Calculated properties

* KNa2P (space group Pmmn): PET-OMat-S (machine-learned potential) E_form -0.30 eV per atom
* Pd3MgP (space group P21/m): DFT-HSE06 (remark: doubtful: it includes the strain energy of another functional's geometry) E_form -0.73 eV per atom
* Ti3Ga (space group Pm-3m): WC (remark: doubtful: it includes the strain energy of another functional's geometry) E_form -0.34 eV per atom
* ZrTiAg (space group P4/nmm): DFT-r2SCAN E_form -0.06 eV per atom
* Hf3Pt2Ag3 (space group P-62m): DFT-PBEsol E_form -0.54 eV per atom
* HgNa2F4 (space group C2/m): BEEF-vdW (remark: doubtful: it includes the strain energy of another functional's geometry) E_form -2.24 eV per atom
* Mg2CdSe3 (space group Cc): DFT-HSE06 E_form -1.20 eV per atom
* Au3Zn (space group P-6m2): DFT (LDA) (remark: doubtful: it includes the strain energy of another functional's geometry) E_form -0.07 eV per atom